| compound | symmetry | case | functional | result |
|---|---|---|---|---|
| intermetallic Pt3AgIn2 | P4/mmm | - | HSE06 | density of states within about 0.2 eV of the Fermi level 0.294 states/eV per atom |
| Ni2CuIn2 | P-3m1 | - | SCAN | density of states within about 0.2 eV of the Fermi level 0.582 states/eV per atom |
| intermetallic NbV4Rh5 | P4/mmm | uniaxially strained by -1.2% along [100] | optPBE-vdW | density of states within about 0.2 eV of the Fermi level 1.074 states/eV per atom |
| titanium nickel silicide (TiNiSi3) | Cmmm | - | HSE06 | density of states within about 0.2 eV of the Fermi level 0.195 states/eV per atom |
| ordered SrCuSi0.5Ge2.5 | Amm2 | fixed Sr2Pd2SiGe5 cell | PBEsol | density of states within about 0.2 eV of the Fermi level 0.224 states/eV per atom |
| magnesium tin selenide (MgSnSe2) | P4/mmm | - | PBEsol | density of states within about 0.2 eV of the Fermi level 0.098 states/eV per atom |
| TiV3C3 | R3m | +3% biaxial strain in the (0001) plane | GAM | density of states within about 0.2 eV of the Fermi level 0.725 states/eV per atom; energy relative to the unstrained cell 18.25 meV/atom; mean in-plane stress, positive in tension 9.930 GPa |
| zirconium indium germanide (Zr5In2Ge) | I4/mmm | - | PBEsol | density of states within about 0.2 eV of the Fermi level 0.842 states/eV per atom |